We ran HSE06 on KTe (space group Pbam) and found that its calculated minimum vertical band gap is 1.571 eV.

When Cd2HgSe3 (space group Imm2) is calculated with r2SCAN, the volume is 29.1 Å³ per atom.

When Rb2CdF2Cl2 (space group I4/mmm) is calculated with SevenNet-0 (machine-learned potential), the wavenumber of the lowest-lying optical phonon at the Brillouin zone centre (negative if imaginary) is 46.77 cm-1.

When Be2P3SbSn2 (space group No. 5) is calculated with HSE06, the theoretical density is 4.537 g/cc, the nearest-neighbor distance averaged over all atoms is 2.305 Å, the a is 12.40 Å, the unit-cell parameter b is 5.567 Å, the c is 5.553 Å and the lattice angle β of the conventional cell is 116.2 °.